Calculated properties

Re_4/β-Mo2N(001) (bare surface), lowest form found, unreacted with the surface / RPBE (remark: the same calculation in r2SCAN+rVV10 missed its lab check; rests on an intact structure that is metastable against reacting with the surface) / binding energy per atom against isolated adatoms (positive if bound) 0.90 eV / energy to detach one atom as an isolated adatom 1.70 eV / energy per atom relative to the bulk metal 1.86 eV / binding energy per atom against free atoms (positive if bound) 5.19 eV
a 2-atom Al cluster on bare rutile TiO2(110), lowest form found, unreacted with the surface / r2SCAN+rVV10 (remark: this method missed its lab check; an atom lies within the surface; the lowest form lies wholly beneath the top layer; the intact adatom is only metastable; depends on the slab's thickness) / binding energy per atom against isolated adatoms (positive if bound) -0.04 eV / energy to detach one atom as an isolated adatom -0.08 eV
a 5-atom Sb cluster on 4H-SiC(0001), with one H on each top Si atom, lowest form found, unreacted with the surface / PBEsol (remark: the same calculation in r2SCAN+rVV10 missed its lab check; rests on an intact structure that is metastable against reacting with the surface) / binding energy per atom against isolated adatoms (positive if bound) 2.43 eV / energy to detach one atom as an isolated adatom 1.77 eV
Zn_4 cluster on the clean distorted cubic TaN(100) surface, lowest form found, unreacted with the surface / PBEsol (remark: the same calculation in r2SCAN+rVV10 missed its lab check; a soft, vacancy-free slab, unlike the real crystal) / binding energy per atom against isolated adatoms (positive if bound) 0.37 eV / energy to detach one atom as an isolated adatom 0.52 eV / energy per atom relative to the bulk metal 0.52 eV / binding energy per atom against free atoms (positive if bound) 1.06 eV / energy to split into adsorbed clusters of 2 and 2 atoms 0.55 eV
Re_6 cluster on the clean ZrN(100) surface, lowest form found, unreacted with the surface / PBEsol (remark: the same calculation in r2SCAN+rVV10 missed its lab check) / binding energy per atom against isolated adatoms (positive if bound) 1.86 eV / energy to detach one atom as an isolated adatom 1.69 eV / energy per atom relative to the bulk metal 2.11 eV / binding energy per atom against free atoms (positive if bound) 6.68 eV / energy to split into adsorbed clusters of 4 and 2 atoms 2.68 eV / energy to split into adsorbed clusters of 3 and 3 atoms 3.98 eV
Mg_6 supported on non-terminated Si(100) with a p(2×2) buckled-dimer structure, lowest form found, unreacted with the surface / PBEsol (remark: the same calculation in r2SCAN+rVV10 missed its lab check; may include a change of the surface itself; an atom lies within the surface; a cluster changed between flat and heaped in this method) / binding energy per atom against isolated adatoms (positive if bound) 0.14 eV / energy to detach one atom as an isolated adatom 0.30 eV / energy per atom relative to the bulk metal -0.28 eV / binding energy per atom against free atoms (positive if bound) 2.00 eV / energy to split into adsorbed clusters of 4 and 2 atoms 0.38 eV / energy to split into adsorbed clusters of 3 and 3 atoms 0.76 eV
Ta cluster of 6 atoms on β-Si3N4(10-10) carrying 4.5 NH2/nm² and 4.5 NH/nm², lowest form found, unreacted with the surface / HSE06+D3(BJ)//r2SCAN+rVV10 (remark: the same calculation in r2SCAN+rVV10 missed its lab check; rests on an intact structure that is metastable against reacting with the surface) / binding energy per atom against isolated adatoms (positive if bound) 3.35 eV / binding energy per atom against free atoms (positive if bound) 5.25 eV / energy to split into adsorbed clusters of 4 and 2 atoms 5.67 eV
Mn_3 on F-terminated TiN(111), F filling every site of the next N layer, lowest form found, unreacted with the surface / PBEsol (remark: the same calculation in r2SCAN+rVV10 missed its lab check; rests on an intact structure that is metastable against reacting with the surface; an idealized termination) / binding energy per atom against isolated adatoms (positive if bound) 1.11 eV / energy to detach one atom as an isolated adatom 2.09 eV / binding energy per atom against free atoms (positive if bound) 1.23 eV
In_n cluster (n = 6) on silylated α-cristobalite SiO2(101) (OSiMe3 coverage 2.4 nm⁻², OH coverage 2.4 nm⁻²), lowest form found, unreacted with the surface / PBEsol (remark: the same calculation in r2SCAN+rVV10 missed its lab check; an atom lies within the surface; may include a change of the surface itself; includes the cost of raising sunken adatoms to the surface) / binding energy per atom against isolated adatoms (positive if bound) 1.24 eV
Re_5 cluster on the clean GaN(10-10) surface, lowest form found, unreacted with the surface / r2SCAN+rVV10 (remark: this method missed its lab check; a larger cell may hold a lower, longer shape; rests on an intact structure that is metastable against reacting with the surface) / binding energy per atom against isolated adatoms (positive if bound) 2.01 eV / energy to detach one atom as an isolated adatom 2.82 eV / energy to split into adsorbed clusters of 3 and 2 atoms 3.09 eV
cluster of 6 Mg atoms on Rh(111), lowest form found, unreacted with the surface / RPBE (remark: the same calculation in r2SCAN+rVV10 missed its lab check; a larger cell may hold a lower, longer shape; the program warned about an electronic state) / binding energy per atom against isolated adatoms (positive if bound) 0.00 eV / energy to detach one atom as an isolated adatom 0.00 eV / energy per atom relative to the bulk metal -0.74 eV / binding energy per atom against free atoms (positive if bound) 2.07 eV / energy to split into adsorbed clusters of 4 and 2 atoms 0.03 eV / energy to split into adsorbed clusters of 3 and 3 atoms -0.10 eV
a 3-atom Mn cluster on Al(111), lowest form found, unreacted with the surface / r2SCAN+rVV10 (remark: this method missed its lab check) / binding energy per atom against isolated adatoms (positive if bound) 0.43 eV / binding energy per atom against free atoms (positive if bound) 2.57 eV
adsorbed Pd6 cluster on the basal plane of monolayer 1T-SnS2, lowest form found, unreacted with the surface / HSE06+D3(BJ)//r2SCAN+rVV10 (remark: the same calculation in r2SCAN+rVV10 missed its lab check; a larger cell may hold a lower, longer shape; rests on an intact structure that is metastable against reacting with the surface; the flat form isn't level) / binding energy per atom against isolated adatoms (positive if bound) -0.29 eV / binding energy per atom against free atoms (positive if bound) 2.82 eV / energy to split into adsorbed clusters of 4 and 2 atoms 0.33 eV
Pt_4 on single-layer MoTe2, lowest form found, unreacted with the surface / r2SCAN+rVV10 (remark: this method missed its lab check) / binding energy per atom against isolated adatoms (positive if bound) 0.56 eV / energy to detach one atom as an isolated adatom 1.47 eV / energy per atom relative to the bulk metal 1.94 eV / binding energy per atom against free atoms (positive if bound) 4.17 eV / energy to split into adsorbed clusters of 2 and 2 atoms 2.30 eV
3-atom Ir cluster on hydroxylated α-Al2O3(0001), with 15.3 bridging OH per nm², lowest form found, unreacted with the surface / r2SCAN+rVV10 (remark: this method missed its lab check; the intact adatom is only metastable) / binding energy per atom against isolated adatoms (positive if bound) 2.22 eV / energy to detach one atom as an isolated adatom 3.38 eV
cluster of 6 In atoms on Pt(111), lowest form found, unreacted with the surface / RPBE (remark: the same calculation in r2SCAN+rVV10 missed its lab check; a larger cell may hold a lower, longer shape) / binding energy per atom against isolated adatoms (positive if bound) -0.19 eV / energy to detach one atom as an isolated adatom -0.30 eV / binding energy per atom against free atoms (positive if bound) 3.07 eV / energy to split into adsorbed clusters of 4 and 2 atoms -0.43 eV / energy to split into adsorbed clusters of 3 and 3 atoms -0.51 eV
Ag_2/m-HfO2(-111) with 2.3 terminal OH/nm² and 2.3 bridging OH/nm², lowest form found, unreacted with the surface / rev-vdW-DF2 (remark: the same calculation in r2SCAN+rVV10 missed its lab check) / binding energy per atom against isolated adatoms (positive if bound) 0.90 eV / energy to detach one atom as an isolated adatom 1.80 eV / energy per atom relative to the bulk metal 1.25 eV / binding energy per atom against free atoms (positive if bound) 1.52 eV
cluster of 3 Ti atoms on Ag(111), lowest form found, unreacted with the surface / r2SCAN+rVV10 (remark: this method missed its lab check) / binding energy per atom against isolated adatoms (positive if bound) 0.74 eV / energy to detach one atom as an isolated adatom 1.54 eV / energy per atom relative to the bulk metal 1.59 eV / binding energy per atom against free atoms (positive if bound) 3.29 eV
Nb_4 cluster on the clean AlN(10-10) surface, lowest form found, unreacted with the surface / r2SCAN+rVV10 (remark: this method missed its lab check; the flat form isn't level) / binding energy per atom against isolated adatoms (positive if bound) 1.32 eV / energy to detach one atom as an isolated adatom 1.79 eV / energy per atom relative to the bulk metal 1.71 eV / binding energy per atom against free atoms (positive if bound) 5.05 eV / energy to split into adsorbed clusters of 2 and 2 atoms 2.86 eV
Fe_3 on clean NiSi(010) (space group Pnma, b shortest), lowest form found, including any reaction with the surface / r2SCAN+rVV10 (remark: this method missed its lab check; may include a change of the surface itself; it reacts with the surface, and a lower structure may well be missing; the thin slab distorts; the surface is metastable, as it has a lower form) / binding energy per atom against isolated adatoms (positive if bound) 0.17 eV / energy per atom relative to the bulk metal -0.02 eV / binding energy per atom against free atoms (positive if bound) 4.90 eV
adsorbed Sn6 cluster on the basal plane of monolayer 1T-HfS2, lowest form found, unreacted with the surface / PBEsol (remark: the same calculation in r2SCAN+rVV10 missed its lab check) / binding energy per atom against isolated adatoms (positive if bound) 0.30 eV / energy to detach one atom as an isolated adatom 0.82 eV / energy to split into adsorbed clusters of 4 and 2 atoms 1.14 eV / energy to split into adsorbed clusters of 3 and 3 atoms 1.70 eV
a 2-atom Ta cluster on monolayer 1T-PtSe2, lowest form found, including any reaction with the surface / r2SCAN+rVV10 (remark: this method missed its lab check; an atom lies within the surface; it reacts with the surface, and a lower structure may well be missing) / binding energy per atom against isolated adatoms (positive if bound) 0.47 eV